MACE-MPA-0+D3(BJ) (machine-learned potential) gives HfZrS3Se [P3m1, no. 156] (+2.4% biaxial strain parallel to (0001)) a lowest ω_opt(Γ) (< 0 if imaginary) of 21.72 cm^-1.

MACE-MPA-0 (machine-learned potential) predicts that ZnBa2Ca2Pd3O8 [P4/mmm] has a lowest ω_opt(Γ) (< 0 if imaginary) of -82.12 cm^-1.

vdW-DF2 gives gamma-indium monoselenide [R3m, no. 160] (under 4.5 GPa pressure) a lowest ω_opt(Γ) (< 0 if imaginary) of 38.83 cm^-1.

DFT-r2SCAN predicts that HfTiO4 [P-4m2] has a lowest ω_opt(Γ) (< 0 if imaginary) of -138.8 cm^-1.

DFT-PBEsol gives CoNiTe2 [P-3m1, no. 164] (-1% uniaxial strain parallel to [0001]) a lowest ω_opt(Γ) (< 0 if imaginary) of 85.61 cm^-1.

DFT-PBE predicts that Mg2HfSnO6 [R3, no. 146] has a lowest ω_opt(Γ) (< 0 if imaginary) of 163.2 cm^-1.

DFT-r2SCAN predicts that BaSnS2 [P21/c, no. 14] has a lowest ω_opt(Γ) (< 0 if imaginary) of 25.41 cm^-1, a direction-averaged optical dielectric constant of 6.279 and a n_∞ (orientational average) of 2.506.

DFT-PBE predicts that Co2NiSn2S2 [C2/m] has a lowest ω_opt(Γ) (< 0 if imaginary) of 84.21 cm^-1.

DFT-PBEsol gives sulvanite-type copper tantalum selenide [P-43m, no. 215] (+2.4% axial strain along [111] at fixed cross-section) a lowest ω_opt(Γ) (< 0 if imaginary) of 75.15 cm^-1, a direction-averaged optical dielectric constant of 7.305, a n_∞ (orientational average) of 2.703 and an optical anisotropy Δn (n_e − n_o) of 0.020.

SevenNet-l3i5 (machine-learned potential) gives GaSc3N4 [P-43m] a lowest ω_opt(Γ) (< 0 if imaginary) of 187.9 cm^-1.

PBE+D3(BJ) gives Janus SnSSe [P3m1, no. 156] (+3.6% uniaxial strain parallel to [11-20]) a lowest ω_opt(Γ) (< 0 if imaginary) of 136.7 cm^-1.

DFT-PBEsol gives wurtzite gallium nitride (+1% uniaxial strain parallel to [1-100]) a lowest ω_opt(Γ) (< 0 if imaginary) of 137.7 cm^-1.

PET-MAD-S 1.6 (machine-learned potential) gives Si2GeSn [P-4m2] (-1% biaxial strain in the (110) plane) a lowest ω_opt(Γ) (< 0 if imaginary) of 85.95 cm^-1.

PBE+D3(BJ) gives zirconium ditelluride (ZrTe2) [P-3m1, no. 164] (+2% biaxial strain parallel to (0001)) a lowest ω_opt(Γ) (< 0 if imaginary) of 100.7 cm^-1.

WC gives a two-dimensional crystal of Sb2SeTe2 a lowest ω_opt(Γ) (< 0 if imaginary) of 46.44 cm^-1.

DFT-r2SCAN gives CsGeI2Br [Pmmm, no. 47] a lowest ω_opt(Γ) (< 0 if imaginary) of -118.4 cm^-1.

DFT-PBE gives titanium dioxide (TiO2) [P3121, no. 152] (remark: doubtful) a lowest ω_opt(Γ) (< 0 if imaginary) of 31.88 cm^-1.

SevenNet-l3i5+D3(BJ) (machine-learned potential) gives ordered In0.5Ga0.5S [R3m, no. 160] (in the InGaSe2 lattice) a lowest ω_opt(Γ) (< 0 if imaginary) of 45.22 cm^-1.

SevenNet-l3i5+D3(BJ) (machine-learned potential) gives In2PAs [P-4m2] (+6.75% shear strain between [001] and [100]) a lowest ω_opt(Γ) (< 0 if imaginary) of 60.18 cm^-1.

r²SCAN+rVV10 predicts that 1T-NbTe2 [P-3m1] has a lowest ω_opt(Γ) (< 0 if imaginary) of 111.3 cm^-1.

DFT-PBE predicts that PtNi3Ge4 [Pm, no. 6] has a lowest ω_opt(Γ) (< 0 if imaginary) of 84.97 cm^-1.

DFT-PBEsol gives scandium oxide (Sc2O3) [R-3c, no. 167] (under 4 GPa pressure) a lowest ω_opt(Γ) (< 0 if imaginary) of 212.4 cm^-1, a direction-averaged optical dielectric constant of 4.830, a n_∞ (orientational average) of 2.198 and an optical anisotropy Δn (n_e − n_o) of -0.088. As measured, Sc2O3 (Ia-3) at ambient pressure has an electronic permittivity of 4 (square of refractive index) and a refractive index of 1.88 (at 550 nm).

GFN1-xTB (tight binding) predicts that wurtzite Si0.5Ge0.5 [P63mc, no. 186] (-1.2% biaxial strain parallel to (11-20)) has a lowest ω_opt(Γ) (< 0 if imaginary) of 58.83 cm^-1.

DFT-PBE predicts that 4H-silicon carbide [P63mc, no. 186] (+2.4% biaxial strain parallel to (0001)) has a lowest ω_opt(Γ) (< 0 if imaginary) of 190.4 cm^-1 and a direction-averaged optical dielectric constant of 7.253. As measured, unstrained SiC (4H, P63mc) has an electronic permittivity of 6.56 (in the basal plane).